Computed values

formula; system; method; remark; result
gas-phase reaction TaMe5 + H2O → TaMe4(OH) + CH4; -; transition-state theory on ωB97M(2)//PBE0-D3(BJ); "not checked against measurements; the barrier from the reactants' complex may be much higher"; "log10 of the rate per molecule in s⁻¹ at a co-reactant partial pressure of 100 Pa and 200 °C 1.0; log10 of the rate per molecule in s⁻¹ at a co-reactant partial pressure of 100 Pa and 300 °C 1.2; log10 of the rate per molecule in s⁻¹ at a co-reactant partial pressure of 100 Pa and 400 °C 1.4"
4-atom Ti cluster on the W(110) surface; most favorable adsorption geometry found, cluster unreacted with the surface; PBEsol; the same calculation in r2SCAN+rVV10 missed its lab check; "binding energy per atom relative to isolated adatoms (positive = bound) 0.35 eV; reaction energy for cluster(N) → cluster(N−1) + isolated adatom, all adsorbed 0.59 eV; energy per atom relative to the bulk metal -0.37 eV; average energy per atom needed to remove all atoms of the cluster from the surface to vacuum as free atoms 6.20 eV; fragmentation energy into adsorbed clusters of 2 and 2 atoms 0.77 eV"
gas-phase reaction Al(CH3)2Cl → Al(CH2)Cl + CH4; -; optB88-vdW//PBE0-D3(BJ); not checked against measurements; molar enthalpy of reaction at 298 K 269.0 kJ mol⁻¹
Σ17 (334)[1-10] symmetric tilt GB of CsCl-type NiAl; -; PBEsol; not checked against measurements; σGB (grain boundary energy) 1.020 J/m²